Calculations on a neutral cesium-site vacancy in CsTlO$_{2}$ (cesium thallium oxide) (space group R-3m) (28-atom cell, from the pure elements) with PET-OMat-S+D3(BJ) (machine-learned potential) yield a formation energy E$_{f}$ of 2.6 eV.
With r²SCAN, we obtain for a neutral oxygen-site vacancy (5-fold site) in SrAuO$_{2}$ (strontium gold oxide) (space group C2/m) (24-atom cell, from the pure elements) a formation energy E$_{f}$ of 2.5 eV.